First-principles data

amorphous Al80Si15B5 oxynitride with 8% N
functional: r2SCAN with HSE06's shift
remark: a learned potential made the glass
calculated Tauc band gap: 5.58 eV
index of refraction at 633 nm: 1.698

GeAsSe glass (atomic ratio Ge:As:Se = 18:13:69)
functional: a learned potential
density ρ: 4.005 g/cc
atomic density: 31.20 atoms/nm³
mean coordination number ⟨r⟩: 2.495

amorphous Al46Hf21Lu18Zr15 oxide
functional: r2SCAN+rVV10
remark: a learned potential made the glass
density ρ: 6.215 g/cc
E-modulus: 137 GPa
cation coordination number (mean): 5.48
average bond length d_avg: 2.023 Å
formation energy per atom: -3.50 eV atom⁻¹

Si–B–Ti–O glass (18.6 at.% Si, 10.2 at.% B, 6.3 at.% Ti and 65 at.% O)
functional: r2SCAN with HSE06's shift
remark: a learned potential made the glass
calculated Tauc band gap: 5.19 eV
index of refraction at 633 nm: 1.563

amorphous As37Sb29Se28S6
functional: r2SCAN with HSE06's shift
remark: a learned potential made the glass; this method failed a lab check: Tauc gap, between like materials
calculated Tauc band gap: 0.867 eV

amorphous Si58C19H16O7 at 2.481 g/cm³
functional: r2SCAN+rVV10
remark: a learned potential made the glass
pressure P: 1.1 GPa

Ta–Hf–Sc–O glass (18.4 at.% Ta, 9.5 at.% Hf, 2.8 at.% Sc and 69.3 at.% O)
functional: r2SCAN with HSE06's shift
remark: a learned potential made the glass
calculated Tauc band gap: 4.80 eV
index of refraction at 633 nm: 2.072

Nb–La–Zr–O glass (12.2 at.% Nb, 10.6 at.% La, 10.2 at.% Zr and 66.9 at.% O)
functional: r2SCAN with HSE06's shift
remark: a learned potential made the glass
calculated Tauc band gap: 4.49 eV
index of refraction at 633 nm: 2.124